Relaxed structures from a DFT study of MoO2Br2 adsorbed on Si-terminated Mo3Si(110) precovered with 7.4 CH3 per nm²

They can include metastable forms and reference structures, such as a clean host or a free molecule. Learned potentials proposed many of the starting structures, and made any amorphous part.

A slab (Br2C10H30Mo49O2Si24), relaxed in rev-vdW-DF2 with the first 32 atoms held:
117
Lattice="11.9807 0 0 -3.9936 11.2955 0 0 0 27.5" pbc="T T F"
Si 5.99 0 6
Si 9.984 1.412 6
Si 1.997 2.824 6
Si 5.99 4.236 6
Si -1.997 5.648 6
Si 1.997 7.06 6
Si 5.99 8.472 6
Si -1.997 9.884 6
Mo 0.499 0.706 6.865
Mo 3.494 0.706 6.865
Mo -0.499 3.53 6.865
Mo 8.486 3.53 6.865
Mo 4.493 6.354 6.865
Mo 7.488 6.354 6.865
Mo 0.499 9.178 6.865
Mo 3.494 9.178 6.865
Mo 7.987 0.706 7.729
Mo 5.99 2.118 7.729
Mo 3.994 3.53 7.729
Mo 1.997 4.942 7.729
Mo 0 6.354 7.729
Mo -1.997 7.766 7.729
Mo 7.987 9.178 7.729
Mo 5.99 10.589 7.729
Mo 1.498 2.118 8.594
Mo 10.483 2.118 8.594
Mo 6.489 4.942 8.594
Mo 9.485 4.942 8.594
Mo 2.496 7.766 8.594
Mo 5.491 7.766 8.594
Mo -1.498 10.589 8.594
Mo 1.498 10.589 8.594
Si 0.009 0.017 9.422
Si 4.005 1.446 9.422
Si 0.017 4.243 9.402
Si 8.014 7.078 9.431
Si 4.021 9.912 9.406
Si 8 2.823 9.475
Si 4.003 5.666 9.457
Si -0.015 8.468 9.45
Mo 6.517 0.76 10.321
Mo 2.551 3.589 10.338
Mo -1.47 6.399 10.336
Mo 6.564 9.245 10.269
Mo 9.433 0.655 10.395
Mo 5.498 3.518 10.416
Mo 1.477 6.317 10.376
Mo -2.535 9.123 10.396
Mo 2.003 0.735 11.118
Mo 0.024 2.133 11.09
Mo 9.998 3.534 11.139
Mo 6.054 6.4 11.134
Mo 4.009 7.832 11.094
Mo 1.994 9.229 11.081
Mo 0.007 10.627 11.12
Mo 8.037 4.981 11.166
Mo 4.435 1.996 12.004
Mo 0.368 4.778 11.957
Mo 3.652 5.14 12.017
Mo -0.486 7.882 12.011
Mo 7.599 10.706 11.98
Mo 7.475 2.18 12.052
Mo 4.302 10.414 12.077
Mo 8.421 7.625 12.262
Si 6.107 8.604 12.618
Si 9.986 1.359 12.807
Si 2.065 2.89 12.822
Si 1.87 7.242 12.793
Si -1.959 9.923 12.831
Si 5.942 0.003 12.879
Si -1.942 5.648 12.901
Si 6.409 4.307 13.168
O 4.844 4.796 13.678
O 2.846 6.206 13.72
Mo 4.779 6.873 13.718
H 0.168 0.043 13.939
H 0.274 4.636 14.026
H 4.356 1.85 14.137
C 11.205 0.592 14.175
H 7.675 2.102 14.154
C 3.388 2.395 14.239
C 1.082 3.881 14.211
H -0.304 8.106 14.171
C 8.72 1.719 14.255
C 0.768 7.81 14.29
C 8.386 7.78 14.473
Br 4.363 9.499 14.61
H -0.388 1.496 14.668
H 7.808 6.873 14.724
H 1.265 8.681 14.736
C -1.833 10.251 14.721
H 8.61 0.789 14.825
H 0.565 3.128 14.823
H 3.637 3.323 14.766
H 1.817 4.425 14.816
C -1.828 5.282 14.793
C 1.616 11.236 14.779
H 2.444 0.002 14.87
H 2.792 1.738 14.888
H 9.234 2.466 14.877
H 7.826 8.628 14.887
H 6.645 11.288 14.9
C 7.038 4.223 14.969
H 10.347 4.213 14.963
H 0.774 6.971 14.999
H -2.626 7.718 14.983
H 0.541 11.194 14.978
H 8.085 3.966 15.089
H 6.011 0.854 15.249
H -0.991 5.845 15.234
H -1.071 9.622 15.202
H -2.783 10.076 15.237
H 9.25 5.567 15.338
H 2.091 10.385 15.279
H 6.419 3.461 15.477
H 6.837 5.168 15.485
Br 5.046 6.74 16.247

A slab (Br2C10H30Mo49O2Si24), relaxed in rev-vdW-DF2 with the first 32 atoms held:
117
Lattice="11.9807 0 0 -3.9936 11.2955 0 0 0 27.5" pbc="T T F"
Si 5.99 0 6
Si 9.984 1.412 6
Si 1.997 2.824 6
Si 5.99 4.236 6
Si -1.997 5.648 6
Si 1.997 7.06 6
Si 5.99 8.472 6
Si -1.997 9.884 6
Mo 0.499 0.706 6.865
Mo 3.494 0.706 6.865
Mo -0.499 3.53 6.865
Mo 8.486 3.53 6.865
Mo 4.493 6.354 6.865
Mo 7.488 6.354 6.865
Mo 0.499 9.178 6.865
Mo 3.494 9.178 6.865
Mo 7.987 0.706 7.729
Mo 5.99 2.118 7.729
Mo 3.994 3.53 7.729
Mo 1.997 4.942 7.729
Mo 0 6.354 7.729
Mo -1.997 7.766 7.729
Mo 7.987 9.178 7.729
Mo 5.99 10.589 7.729
Mo 1.498 2.118 8.594
Mo 10.483 2.118 8.594
Mo 6.489 4.942 8.594
Mo 9.485 4.942 8.594
Mo 2.496 7.766 8.594
Mo 5.491 7.766 8.594
Mo -1.498 10.589 8.594
Mo 1.498 10.589 8.594
Si 4.008 1.439 9.429
Si 7.979 2.842 9.444
Si 0.001 4.242 9.433
Si 8.007 7.079 9.436
Si 0.003 8.472 9.425
Si 4.009 9.866 9.421
Si 7.989 11.282 9.406
Si 4.003 5.656 9.474
Mo 6.505 0.743 10.29
Mo 9.43 0.665 10.298
Mo 2.538 3.57 10.295
Mo -1.448 6.433 10.323
Mo -2.513 9.128 10.345
Mo 5.45 3.499 10.425
Mo 1.524 6.319 10.385
Mo 6.545 9.247 10.353
Mo 1.972 0.684 11.12
Mo -0.037 2.081 11.088
Mo 7.981 4.991 11.133
Mo 6.042 6.391 11.065
Mo 2.005 9.22 11.076
Mo 0.007 10.623 11.128
Mo 9.962 3.552 11.168
Mo 4.018 7.81 11.195
Mo 0.423 4.845 11.928
Mo 7.388 2.274 12.006
Mo -0.409 7.965 12.006
Mo 4.411 10.6 11.95
Mo 4.345 1.939 12.088
Mo 3.652 4.984 12.083
Mo 8.468 7.65 12.083
Mo 7.581 10.695 12.077
Si 1.914 2.809 12.704
Si 9.996 1.333 12.777
Si 6.072 8.636 12.759
Si 2.026 11.283 12.806
Si -1.705 5.986 12.904
Si 1.941 7.158 12.85
Si -1.972 9.896 12.855
C 8.624 3.854 13.066
H 9.658 3.807 13.456
H 8.163 4.755 13.528
H 8.154 2.983 13.668
O 5.007 4.699 13.739
Mo 4.883 6.696 13.703
O 2.899 6.078 13.775
Si 5.763 3.199 13.922
H 3.632 1.365 14.09
H -0.089 8.362 14.142
H 7.461 10.732 14.142
C 6.676 9.924 14.202
C 0.9 7.862 14.309
C 1.357 3.116 14.52
H 0.289 3.379 14.526
C 4.314 2.079 14.61
Br 7.438 6.78 14.597
C 10.093 1.667 14.685
C -1.842 10.253 14.745
H 5.79 10.382 14.656
C 2.3 10.932 14.671
C -1.556 5.637 14.799
H 1.531 8.627 14.774
H 2.998 10.087 14.777
H 7.107 9.204 14.912
H 10.049 2.73 14.955
H 1.924 3.931 14.994
H -0.57 5.203 15.024
H 0.73 7.047 15.022
H -2.357 11.189 15.012
H 6.769 0.504 15.15
H 11.041 1.278 15.082
H 1.46 2.197 15.12
H -0.791 10.345 15.059
H 9.269 1.159 15.208
H 3.682 2.788 15.158
H 9.652 4.996 15.241
H 1.381 10.68 15.224
H 4.86 1.456 15.326
H -1.607 6.617 15.299
H -2.301 9.432 15.32
C 6.652 3.377 15.596
H 7.445 4.135 15.574
Br 4.317 8.038 15.771
H 7.089 2.425 15.934
H 5.904 3.696 16.339

A slab (Br2C10H30Mo49O2Si24), relaxed in rev-vdW-DF2 with the first 32 atoms held:
117
Lattice="11.9807 0 0 -3.9936 11.2955 0 0 0 27.5" pbc="T T F"
Si 5.99 0 6
Si 9.984 1.412 6
Si 1.997 2.824 6
Si 5.99 4.236 6
Si -1.997 5.648 6
Si 1.997 7.06 6
Si 5.99 8.472 6
Si -1.997 9.884 6
Mo 0.499 0.706 6.865
Mo 3.494 0.706 6.865
Mo -0.499 3.53 6.865
Mo 8.486 3.53 6.865
Mo 4.493 6.354 6.865
Mo 7.488 6.354 6.865
Mo 0.499 9.178 6.865
Mo 3.494 9.178 6.865
Mo 7.987 0.706 7.729
Mo 5.99 2.118 7.729
Mo 3.994 3.53 7.729
Mo 1.997 4.942 7.729
Mo 0 6.354 7.729
Mo -1.997 7.766 7.729
Mo 7.987 9.178 7.729
Mo 5.99 10.589 7.729
Mo 1.498 2.118 8.594
Mo 10.483 2.118 8.594
Mo 6.489 4.942 8.594
Mo 9.485 4.942 8.594
Mo 2.496 7.766 8.594
Mo 5.491 7.766 8.594
Mo -1.498 10.589 8.594
Mo 1.498 10.589 8.594
Si 4.006 1.444 9.43
Si 7.988 2.838 9.445
Si 0 4.23 9.44
Si 8.018 7.08 9.431
Si -0.001 8.474 9.422
Si 4.011 9.874 9.421
Si -3.985 11.291 9.414
Si 4.006 5.649 9.466
Mo 6.51 0.748 10.282
Mo 9.452 0.651 10.332
Mo 2.536 3.573 10.306
Mo -1.448 6.436 10.321
Mo 6.573 9.255 10.3
Mo 5.449 3.505 10.422
Mo 1.518 6.311 10.378
Mo -2.522 9.14 10.358
Mo 1.971 0.693 11.134
Mo -0.054 2.068 11.123
Mo 7.985 4.996 11.12
Mo 6.05 6.41 11.058
Mo 2 9.216 11.066
Mo 0.009 10.633 11.115
Mo 9.969 3.549 11.178
Mo 3.996 7.793 11.151
Mo 0.422 4.857 11.932
Mo 7.39 2.291 11.992
Mo -0.404 7.964 11.991
Mo 4.416 10.553 11.965
Mo 4.348 1.955 12.09
Mo 3.667 5.009 12.092
Mo 8.442 7.66 12.098
Mo 7.617 10.705 12.188
Si 6.032 8.639 12.633
Si 1.908 2.819 12.72
Si 6.018 0.003 12.783
Si 1.941 7.147 12.845
Si 9.955 1.239 12.878
Si -1.722 6.008 12.901
Si -1.94 9.908 12.872
C 8.618 3.879 13.041
H 9.666 3.789 13.409
H 8.193 4.779 13.536
H 8.129 3.018 13.639
O 5.043 4.758 13.728
Mo 4.911 6.758 13.709
O 2.94 6.114 13.783
Si 5.779 3.245 13.908
H 3.654 1.406 14.087
H -0.096 8.294 14.144
C 0.919 7.855 14.306
C 7.497 10.447 14.422
C 1.368 3.08 14.547
C 4.344 2.115 14.602
H 0.29 3.296 14.568
Br 7.469 6.914 14.613
C 2.396 10.973 14.636
H 3.128 10.153 14.72
C -1.482 10.255 14.707
H 0.03 0.043 14.807
C 9.902 1.671 14.76
C -1.542 5.621 14.783
H 1.523 8.654 14.751
H 8.015 9.565 14.811
H -0.393 10.35 14.791
H 6.49 10.432 14.857
H 9.454 2.636 15.018
H 1.907 3.911 15.026
H -0.565 5.154 14.983
H 0.791 7.043 15.033
H 6.857 0.566 15.08
H 1.521 2.158 15.133
H -1.943 11.188 15.061
H 10.914 1.649 15.183
H 3.718 2.815 15.166
H 9.656 4.993 15.224
H 1.519 10.693 15.24
H 9.319 0.887 15.266
H 4.903 1.484 15.303
H -1.558 6.593 15.3
H -1.813 9.443 15.373
C 6.658 3.441 15.585
H 7.425 4.226 15.567
Br 4.368 8.128 15.752
H 7.119 2.505 15.932
H 5.895 3.743 16.321

A slab (Br2C10H30Mo49O2Si24), relaxed in rev-vdW-DF2 with the first 32 atoms held:
117
Lattice="11.9807 0 0 -3.9936 11.2955 0 0 0 27.5" pbc="T T F"
Si 5.99 0 6
Si 9.984 1.412 6
Si 1.997 2.824 6
Si 5.99 4.236 6
Si -1.997 5.648 6
Si 1.997 7.06 6
Si 5.99 8.472 6
Si -1.997 9.884 6
Mo 0.499 0.706 6.865
Mo 3.494 0.706 6.865
Mo -0.499 3.53 6.865
Mo 8.486 3.53 6.865
Mo 4.493 6.354 6.865
Mo 7.488 6.354 6.865
Mo 0.499 9.178 6.865
Mo 3.494 9.178 6.865
Mo 7.987 0.706 7.729
Mo 5.99 2.118 7.729
Mo 3.994 3.53 7.729
Mo 1.997 4.942 7.729
Mo 0 6.354 7.729
Mo -1.997 7.766 7.729
Mo 7.987 9.178 7.729
Mo 5.99 10.589 7.729
Mo 1.498 2.118 8.594
Mo 10.483 2.118 8.594
Mo 6.489 4.942 8.594
Mo 9.485 4.942 8.594
Mo 2.496 7.766 8.594
Mo 5.491 7.766 8.594
Mo -1.498 10.589 8.594
Mo 1.498 10.589 8.594
Si 11.962 0.003 9.405
Si 4.011 1.425 9.406
Si 0.011 4.232 9.407
Si 7.979 7.072 9.412
Si 0.006 8.451 9.442
Si 4.007 9.915 9.429
Si 7.982 2.799 9.469
Si 4.011 5.646 9.475
Mo 2.532 3.568 10.325
Mo -1.446 6.386 10.317
Mo -2.504 9.115 10.307
Mo 6.537 9.248 10.342
Mo 9.419 0.669 10.381
Mo 6.538 0.778 10.419
Mo 5.492 3.476 10.406
Mo 1.479 6.3 10.382
Mo 1.968 0.691 11.093
Mo 0.006 2.088 11.099
Mo 8.048 4.954 11.078
Mo 4.006 7.817 11.104
Mo 1.991 9.209 11.083
Mo -0.021 10.597 11.102
Mo 9.983 3.514 11.165
Mo 6.043 6.379 11.162
Mo 4.358 1.933 11.976
Mo 0.336 4.753 11.975
Mo 3.568 5.082 12.038
Mo 8.539 7.657 11.963
Mo -0.499 7.875 12.031
Mo 7.604 10.666 12.046
Mo 4.346 10.479 12.078
Mo 7.643 2.125 12.357
Si 6.144 8.558 12.729
Si 1.978 2.916 12.833
Si 6.065 4.193 12.771
Si 1.837 7.232 12.777
Si -1.943 9.915 12.829
Si 10.112 1.435 12.857
Si -1.959 5.692 12.865
Si 1.864 11.243 12.852
O 2.827 6.225 13.719
Mo 4.774 6.77 13.701
O 4.777 4.693 13.764
H 4.197 1.851 14.044
H 8.369 3.598 13.998
H 0.055 4.6 14.12
H 7.67 10.498 14.114
C 3.172 2.275 14.233
C 0.968 3.966 14.237
C 7.353 3.98 14.162
C 7.177 9.494 14.16
H 7.501 5.062 14.276
C 0.679 7.644 14.305
H -0.325 8.122 14.266
C 7.752 1.354 14.506
H 7.917 8.804 14.583
H 8.023 0.315 14.71
H -0.172 1.303 14.713
C 10.723 1.475 14.688
Br 3.98 9.094 14.657
H 0.761 10.079 14.698
C -1.892 10.217 14.74
C 1.413 10.952 14.692
H 2.651 1.468 14.764
H 1.71 4.572 14.769
C 9.874 5.645 14.791
H 6.769 1.554 14.945
H 0.607 3.149 14.872
H 3.381 3.122 14.899
H 0.584 6.705 14.862
H 1.322 8.327 14.875
H 6.372 9.637 14.896
H 4.851 0.502 15.119
H 8.469 1.972 15.052
H 6.9 3.584 15.078
H 8.966 6.165 15.131
H -0.918 10.597 15.052
H -2.647 10.942 15.075
H 10.52 2.453 15.153
H 9.851 4.625 15.201
H -1.248 6.167 15.235
H 10.236 0.702 15.298
H -2.071 9.276 15.283
H 2.255 10.75 15.356
Br 6.237 6.726 15.767

A slab (Br2C10H30Mo49O2Si24, net moment 0.2 μB), relaxed in rev-vdW-DF2 with the first 32 atoms held:
117
Lattice="11.9807 0 0 -3.9936 11.2955 0 0 0 27.5" pbc="T T F"
Si 5.99 0 6
Si 9.984 1.412 6
Si 1.997 2.824 6
Si 5.99 4.236 6
Si -1.997 5.648 6
Si 1.997 7.06 6
Si 5.99 8.472 6
Si -1.997 9.884 6
Mo 0.499 0.706 6.865
Mo 3.494 0.706 6.865
Mo -0.499 3.53 6.865
Mo 8.486 3.53 6.865
Mo 4.493 6.354 6.865
Mo 7.488 6.354 6.865
Mo 0.499 9.178 6.865
Mo 3.494 9.178 6.865
Mo 7.987 0.706 7.729
Mo 5.99 2.118 7.729
Mo 3.994 3.53 7.729
Mo 1.997 4.942 7.729
Mo 0 6.354 7.729
Mo -1.997 7.766 7.729
Mo 7.987 9.178 7.729
Mo 5.99 10.589 7.729
Mo 1.498 2.118 8.594
Mo 10.483 2.118 8.594
Mo 6.489 4.942 8.594
Mo 9.485 4.942 8.594
Mo 2.496 7.766 8.594
Mo 5.491 7.766 8.594
Mo -1.498 10.589 8.594
Mo 1.498 10.589 8.594
Si 3.987 1.428 9.436
Si 7.992 2.81 9.433
Si 0.004 4.245 9.433
Si 3.976 5.66 9.422
Si 7.987 7.058 9.422
Si 0.001 8.472 9.421
Si 4.012 9.875 9.425
Si 7.981 11.285 9.43
Mo 9.475 0.641 10.336
Mo 6.523 0.765 10.319
Mo 5.448 3.475 10.318
Mo 2.507 3.598 10.333
Mo -1.431 6.408 10.335
Mo -2.559 9.119 10.333
Mo 1.415 6.288 10.397
Mo 6.575 9.242 10.396
Mo 1.983 0.681 11.107
Mo 9.995 3.545 11.118
Mo 7.968 4.924 11.086
Mo 5.99 6.347 11.119
Mo 3.995 7.769 11.1
Mo 2 9.186 11.118
Mo 0.022 10.604 11.087
Mo -0.003 2.115 11.174
Mo 4.466 2.017 12.009
Mo 7.51 2.207 11.993
Mo 3.57 5.024 11.963
Mo 8.376 7.635 12.013
Mo -0.383 7.895 12.014
Mo 4.424 10.522 11.964
Mo 0.355 4.73 12.242
Mo 7.638 10.801 12.238
Si 9.97 5.656 12.716
Si -1.979 9.872 12.716
Si 6.014 0.033 12.832
Si 9.932 1.405 12.796
Si 2.039 2.83 12.754
Si 5.97 4.205 12.818
Si 2.015 7.091 12.788
Si 5.975 8.441 12.788
H 8.428 7.133 14.212
H -0.414 8.403 14.199
H 3.822 1.819 14.281
C 9.168 6.288 14.342
C -1.16 9.244 14.335
C 2.774 2.203 14.403
C 9.373 2 14.533
H 8.366 2.465 14.476
C 0.357 4.699 14.471
C 7.679 10.827 14.468
H 0.219 0.471 14.716
H -0.184 3.767 14.716
C 5.994 4.559 14.702
C 2.366 7.116 14.669
C 5.657 8.393 14.675
C 2.009 10.941 14.71
H 2.198 1.355 14.803
H 8.58 5.476 14.792
H -0.574 10.056 14.787
H 10.054 2.766 14.935
H 1.346 4.628 14.944
H 6.355 5.576 14.905
H 5.135 7.454 14.905
H 2.922 8.036 14.894
H 1.77 9.885 14.896
H 8.226 10.004 14.948
H 6.691 10.875 14.943
H -0.175 5.529 14.957
H 2.979 6.258 14.99
H 5.022 9.23 15.007
H 4.981 4.463 15.124
H -2.069 6.656 15.062
H -1.894 8.868 15.061
H 3.001 11.154 15.139
H 5.269 0.267 15.246
H 9.299 1.163 15.243
H 2.841 3.002 15.157
H 6.638 3.84 15.234
H 6.595 8.434 15.246
H 1.437 7.101 15.256
O 3.81 0.839 17.229
O 3.898 3.611 17.36
Br 6.89 2.094 17.823
Mo 4.479 2.169 18.052
Br 3.91 2.074 20.395

A slab (Br2C10H30Mo49O2Si24, net moment 0.3 μB), relaxed in rev-vdW-DF2 with the first 32 atoms held:
117
Lattice="11.9807 0 0 -3.9936 11.2955 0 0 0 27.5" pbc="T T F"
Si 5.99 0 6
Si 9.984 1.412 6
Si 1.997 2.824 6
Si 5.99 4.236 6
Si -1.997 5.648 6
Si 1.997 7.06 6
Si 5.99 8.472 6
Si -1.997 9.884 6
Mo 0.499 0.706 6.865
Mo 3.494 0.706 6.865
Mo -0.499 3.53 6.865
Mo 8.486 3.53 6.865
Mo 4.493 6.354 6.865
Mo 7.488 6.354 6.865
Mo 0.499 9.178 6.865
Mo 3.494 9.178 6.865
Mo 7.987 0.706 7.729
Mo 5.99 2.118 7.729
Mo 3.994 3.53 7.729
Mo 1.997 4.942 7.729
Mo 0 6.354 7.729
Mo -1.997 7.766 7.729
Mo 7.987 9.178 7.729
Mo 5.99 10.589 7.729
Mo 1.498 2.118 8.594
Mo 10.483 2.118 8.594
Mo 6.489 4.942 8.594
Mo 9.485 4.942 8.594
Mo 2.496 7.766 8.594
Mo 5.491 7.766 8.594
Mo -1.498 10.589 8.594
Mo 1.498 10.589 8.594
Si 11.962 0.002 9.431
Si 3.999 1.409 9.415
Si 7.988 2.821 9.422
Si 0.02 4.234 9.432
Si 3.994 5.638 9.425
Si 7.976 7.066 9.421
Si 0 8.456 9.447
Si 3.999 9.898 9.438
Mo 6.552 0.752 10.328
Mo 5.425 3.466 10.329
Mo -1.443 6.414 10.329
Mo -2.555 9.117 10.304
Mo 6.484 9.249 10.342
Mo 9.426 0.645 10.408
Mo 2.573 3.601 10.388
Mo 1.492 6.3 10.354
Mo 2 0.716 11.088
Mo 0.002 2.131 11.107
Mo 9.993 3.543 11.115
Mo 8.007 4.953 11.078
Mo 5.975 6.339 11.119
Mo 2.005 9.184 11.132
Mo -0.024 10.56 11.094
Mo 3.992 7.769 11.163
Mo 4.366 1.965 12.005
Mo 7.596 2.23 11.991
Mo 0.438 4.916 11.996
Mo 8.446 7.647 11.954
Mo 7.542 10.694 11.996
Mo -0.473 7.836 12.055
Mo 3.646 5.12 12.203
Mo 4.343 10.417 12.241
Si 5.966 0.01 12.722
Si 6.019 4.217 12.694
Si -2.026 9.839 12.725
Si 10.016 1.451 12.828
Si 1.98 2.787 12.782
Si -1.989 5.663 12.827
Si 6.018 8.47 12.806
Si 1.978 7.07 12.86
H 4.351 1.459 14.175
H 7.513 2.729 14.204
H -3.801 10.957 14.206
C 5.076 0.6 14.319
C 6.755 3.552 14.334
C 3.715 5.004 14.426
C -2.815 10.441 14.366
C 4.358 10.511 14.462
C 6.339 7.953 14.627
C 10.196 1.719 14.719
C 1.583 2.776 14.654
C 9.821 5.335 14.704
H 4.387 5.836 14.703
H 6.99 7.065 14.671
C 2.078 7.635 14.682
H 3.77 9.621 14.745
H 0.456 11.076 14.701
H 7.305 4.36 14.836
H 1.625 8.631 14.78
H 7.862 0.088 14.916
H 0.927 1.92 14.852
H 10.791 2.629 14.871
H 4.138 4.087 14.854
H 9.417 4.335 14.896
H 2.753 5.178 14.918
H 5.348 10.414 14.925
H -2.179 11.184 14.872
H 5.99 3.151 15.012
H 1.057 3.692 14.969
H 3.128 7.687 15.004
H -3.017 9.594 15.032
H 5.773 0.936 15.1
H 5.386 7.698 15.118
O -0.849 8.177 15.098
H 10.705 0.88 15.216
H 9.222 1.849 15.212
H -1.172 5.408 15.185
H 9.16 6.083 15.171
H 6.812 8.759 15.205
H 2.491 2.684 15.266
H 1.55 6.932 15.343
Mo -0.817 8.076 16.814
O -0.054 6.646 17.318
Br 8.906 8.146 17.7
Br 0.321 10.019 17.714

A slab (C10H30Mo48Si24), relaxed in rev-vdW-DF2 with the first 32 atoms held:
112
Lattice="11.9807 0 0 -3.9936 11.2955 0 0 0 27.5" pbc="T T F"
Si 5.99 0 6
Si 9.984 1.412 6
Si 1.997 2.824 6
Si 5.99 4.236 6
Si -1.997 5.648 6
Si 1.997 7.06 6
Si 5.99 8.472 6
Si -1.997 9.884 6
Mo 0.499 0.706 6.865
Mo 3.494 0.706 6.865
Mo -0.499 3.53 6.865
Mo 8.486 3.53 6.865
Mo 4.493 6.354 6.865
Mo 7.488 6.354 6.865
Mo 0.499 9.178 6.865
Mo 3.494 9.178 6.865
Mo 7.987 0.706 7.729
Mo 5.99 2.118 7.729
Mo 3.994 3.53 7.729
Mo 1.997 4.942 7.729
Mo 0 6.354 7.729
Mo -1.997 7.766 7.729
Mo 7.987 9.178 7.729
Mo 5.99 10.589 7.729
Mo 1.498 2.118 8.594
Mo 10.483 2.118 8.594
Mo 6.489 4.942 8.594
Mo 9.485 4.942 8.594
Mo 2.496 7.766 8.594
Mo 5.491 7.766 8.594
Mo -1.498 10.589 8.594
Mo 1.498 10.589 8.594
Si 0.006 0.002 9.435
Si 3.991 1.416 9.418
Si 4.007 5.638 9.435
Si 7.989 7.043 9.443
Si 0.005 8.483 9.411
Si 3.992 9.884 9.424
Si 7.988 2.855 9.469
Si -0.008 4.229 9.454
Mo 9.445 0.651 10.305
Mo 6.5 0.758 10.301
Mo 2.543 3.567 10.331
Mo 1.458 6.305 10.305
Mo -1.461 6.41 10.316
Mo -2.52 9.136 10.314
Mo 6.53 9.221 10.311
Mo 5.438 3.445 10.368
Mo 2.012 0.724 11.146
Mo -0.008 2.113 11.115
Mo 5.998 6.368 11.122
Mo 3.989 7.77 11.118
Mo 2.006 9.185 11.091
Mo 0.018 10.627 11.139
Mo 10.008 3.526 11.229
Mo 8.004 4.954 11.238
Mo -0.411 7.906 11.939
Mo 7.595 2.135 11.983
Mo 0.471 4.941 11.994
Mo 3.47 5.055 11.973
Mo 8.461 7.758 11.985
Mo 4.482 10.504 11.968
Mo 7.558 10.614 11.971
Mo 4.355 1.939 12.207
Si 5.814 4.28 12.74
Si 6.054 0.005 12.804
Si 10.008 1.205 12.843
Si 1.973 2.868 12.818
Si 1.971 7.08 12.829
Si 6.005 8.489 12.83
Si -1.995 9.874 12.836
Si -1.787 5.955 12.89
C 8.616 3.788 13.297
H 9.613 3.66 13.74
H 8.015 2.919 13.776
H 8.186 4.664 13.8
C 4.392 1.947 14.431
C 1.342 3.035 14.623
H 0.402 3.614 14.629
C 5.919 4.614 14.622
H 3.239 10.026 14.618
C 2.398 10.74 14.608
H 3.812 1.045 14.694
C 10.215 1.37 14.746
C 2.089 7.257 14.737
C 5.883 8.251 14.73
C -1.823 10.123 14.728
H 6.526 5.514 14.79
C -1.926 5.89 14.812
H 5.386 1.843 14.88
H 3.909 2.804 14.911
H 4.902 4.826 14.99
H 5.162 7.464 14.991
H 2.987 7.809 15.048
H 1.524 10.228 15.039
H -2.189 11.116 15.032
H 11.018 0.682 15.059
H 1.132 2.051 15.07
H 10.483 2.376 15.102
H 1.206 7.787 15.126
H 6.867 7.979 15.143
H -0.774 10.029 15.05
H 6.662 0.296 15.248
H 9.284 1.052 15.24
H 6.32 3.775 15.208
H 9.034 6.089 15.177
H 2.11 6.254 15.192
H -1.276 6.707 15.162
H 5.572 9.195 15.206
H -2.418 9.357 15.248
H 2.068 3.569 15.253
H -1.571 4.951 15.267
